Computed values

1. dissociation of adsorbed MoOCl4 into adsorbed MoCl4 and O on Si-precovered Mo(110) (10.7 Si atoms per nm²), slab cell with a surface area of 1.12 nm²: rev-vdW-DF2 Mo-O bond length in the transition state (breaking bond) 2.12 angstrom, absolute value of the transition-state imaginary frequency, frozen slab 40 cm⁻¹, total net Bader charge of the adsorbed species in the TS geometry -2.14 e, ZPE correction to the forward barrier -0.02 eV